First-principles data

PBEsol+D3 run on monoclinic ordered Ga₀.₄Al₀.₆Sb (Cm), biaxially strained by -4.5% in the (001) plane, cell otherwise fixed finished: hole mass (harmonic mean over directions) = 0.144 m_e
PBE+D3(BJ) run on TiPI (P3m1) finished: hole mass (harmonic mean over directions) = 0.399 m_e, shear modulus (Hill average) = 28.33 GPa, Young's modulus (Hill average) = 67.59 GPa, elastic constant C11 = 105.8 GPa, elastic constant C12 = 20.98 GPa
PBE+D3(BJ) run on monoclinic ordered W₀.₂₅Mo₀.₇₅S₁.₅Se₀.₅ (Pm), -1% uniaxial deformation along [010] finished: hole mass (harmonic mean over directions) = 0.775 m_e, energy relative to the unstrained cell = 1.319 meV/atom, uniaxial stress, positive in tension = -2.200 GPa
PBE run on scheelite-type sodium lanthanum tungstate (I4̄), +1% uniaxial deformation along [001] (remark: doubtful) finished: hole mass (harmonic mean over directions) = 2.583 m_e
r2SCAN run on cubic LaSrNaTeO₆ (F4̄3m) (remark: doubtful) finished: hole mass (harmonic mean over directions) = 1.313 m_e
LAK run on orthorhombic Hf₂Mg₃O₇ (Cmc2₁), (001) in-plane biaxial strain of +4.5% (remark: doubtful) finished: hole mass (harmonic mean over directions) = 1.247 m_e
LDA run on MoS2, sheet, -0.5% uniaxial strain along a shortest lattice vector (remark: doubtful) finished: hole mass (harmonic mean over directions) = 0.558 m_e
LAK run on tetragonal ordered PbZr₀.₅Hf₀.₅O₃ (I4mm) finished: hole mass (harmonic mean over directions) = 0.644 m_e
r2SCAN run on orthorhombic PtZnO₃ (Cmcm), at 6 GPa (remark: doubtful) finished: hole mass (harmonic mean over directions) = 1.405 m_e
PBE run on monoclinic ordered LiGa₀.₅Al₀.₅O₂ (C2/m), biaxially strained by +3% in the (010) plane, cell otherwise fixed finished: hole mass (harmonic mean over directions) = 1.162 m_e
r2SCAN+rVV10 run on monoclinic Sn₅CdS₆ (Pm), (010) in-plane biaxial strain of +0.75% finished: hole mass (harmonic mean over directions) = 0.357 m_e, energy relative to the unstrained cell = 0.449 meV/atom, mean in-plane stress, positive in tension = 0.404 GPa
WC run on ClF3 (Cmc21) finished: hole mass (harmonic mean over directions) = 4.003 m_e
LDA run on NaI (Fm-3m) finished: hole mass (harmonic mean over directions) = 0.664 m_e
PBEsol run on orthorhombic ordered Tl₃Si₀.₅Ge₀.₅F₇ (Cmmm), at 6 GPa finished: hole mass (harmonic mean over directions) = 1.018 m_e
PBE+D3(BJ) run on LaBiAl2O6 (P4/nbm) finished: hole mass (harmonic mean over directions) = 1.003 m_e
mBJ run on tetragonal AlInScN₃ (I4mm) finished: hole mass (harmonic mean over directions) = 0.661 m_e
PBE run on ZnSiN2 (P3m1) finished: hole mass (harmonic mean over directions) = 0.654 m_e
PBEsol run on HgMgSe2 (P3m1) (remark: doubtful: the gap is so narrow that the bands may be inverted) finished: hole mass (harmonic mean over directions) = 0.106 m_e
PBEsol run on orthorhombic PtNa₂O₂ (Immm), (001) in-plane biaxial strain of +2.4% (remark: doubtful) finished: hole mass (harmonic mean over directions) = 2.308 m_e
r2SCAN run on hexagonal ordered InSe₀.₅S₀.₅ (P6̄m2) finished: hole mass (harmonic mean over directions) = 0.244 m_e
PBEsol run on tetragonal NiCs₂O₂ (I4/mmm) (remark: doubtful) finished: hole mass (harmonic mean over directions) = 2.765 m_e
GFN1-xTB (tight binding) run on monoclinic B₄N₃P (Cm), shear strain of +1.2% between the [010] and [100] directions finished: hole mass (harmonic mean over directions) = 0.545 m_e, energy relative to the unstrained cell = 0.681 meV/atom, shear stress = 2.447 GPa
PBEsol run on monoclinic Mg₃Cd₃SeTe₅ (Cm) finished: hole mass (harmonic mean over directions) = 0.256 m_e
r2SCAN run on Ca2TiSiO6 (Fm-3m) (remark: doubtful) finished: hole mass (harmonic mean over directions) = 1.053 m_e